Simulation summary

| crystal | case | functional | intrinsic atomic orbital (IAO) charge of the Ni atom [e] | mean IAO charge per ammine ligand [e] | mean net charge per inner-sphere water molecule in the intrinsic atomic orbital basis [e] | intrinsic atomic orbital (IAO) charge of the most positive hydrogen [e] | electron spin population at the nickel centre |
|---|---|---|---|---|---|---|---|
| [Ni(NH3)3(H2O)3]3+ (solvent: water) | octahedral, S = 1/2 | ωB97M-V/SMD//B3LYP-D4 with no outer waters | 1.50 | 0.36 | 0.14 | 0.453 | 0.94 |